Task: estimate the ωB97X-D3(BJ) result for the transition state of the gas-phase ligand exchange Ru(EtCp)2 + AlH3 → RuH(EtCp) + AlH2(EtCp) (S = 0 pathway, step 1 of 2).
Answer: ruthenium–carbon distance for the bond that the reaction cleaves 2.15 Å, MBO(Ru–C) for the bond broken during the reaction 1.69, aluminum–hydrogen distance for the bond that the reaction cleaves 1.61 Å, MBO(Al–H) for the bond broken during the reaction 0.75, Ru–H separation for the bond created by the reaction 2.23 Å and Mayer bond order of the Ru–H bond formed in the reaction 0.19

Task: estimate the ωB97X-D3(BJ) result for the gas-phase ligand exchange Ru(C2H5)Cp(CO)2 + SiH2Cl2 → RuHCp(CO)2 + SiHCl2CH2CH3.
Answer: Ru–C bond distance (reacting bond, first reactant) 2.13 Å, BO_Mayer(Ru–C) of the reacting bond in reactant 1 0.91, atomic charge of Ru in the first reactant from Hirshfeld population analysis 0.33 e, r(Si-H) for the reacting bond of reactant 2 1.47 Å, MBO(Si–H) for the reacting bond in the second reactant 0.94 and Hirshfeld charge of the silicon atom in the second reactant 0.35 e